Simulation summary

Compound; Space group; Functional; Lowest optical phonon frequency at Γ (imaginary shown as negative) [1/cm]
BAl2As2Sb; Cm; MACE-MPA-0+D3(BJ) (machine-learned potential); 78.01